Calculated properties

AuCu3Ca2Ge4 in P-4m2 | DFT-r2SCAN | 450 nm reflectance: 33 % | 550 nm reflectance: 56 % | 633 nm reflectance: 70 % | 650 nm reflectance: 71 %
ordered Ge0.4375Si0.5625 in P1 | DFT-r2SCAN | Ge 4s orbital occupancy per atom: 1.3 | occupied Ge 4s band center relative to the valence band maximum: -9.35 eV | Ge 4p orbital occupancy per atom: 2.8 | occupied Ge 4p band center relative to the valence band maximum: -3.68 eV | Si 3p orbital occupancy per atom: 2.7 | occupied Si 3p band center relative to the valence band maximum: -3.88 eV
ZnSrBaTe3 in Pnma | r2SCAN+rVV10 | Te 5p orbital occupancy per atom: 5.3 | occupied Te 5p band center relative to the valence band maximum: -1.60 eV
NpTl8Se6 in R-3 | r2SCAN+rVV10 | Tl 6s orbital occupancy per atom: 1.8 | occupied Tl 6s band center relative to the valence band maximum: -4.61 eV | Tl 6p orbital occupancy per atom: 1.1 | Np 6d orbital occupancy per atom: 2.3 | Np 5f orbital occupancy per atom: 4.0 | occupied Np 5f band center relative to the valence band maximum: -0.88 eV
Sc6P3Se2S in C2/m | DFT-r2SCAN | g(EF): 0.38 per eV per atom
Y8GeAs3Te3 in R-3m | r2SCAN+rVV10 | formation energy: -1.53 eV/atom
PdOsLu2 in P4/mmm | DFT-r2SCAN | Re(ε) at 633 nm: 0.67 | imaginary part of the relative permittivity at 633 nm: 20
FeNi3 in Pnma | DFT-r2SCAN | Fe–Ni nearest-neighbor distance: 2.42 Å | distance between nearest nickel atoms: 2.46 Å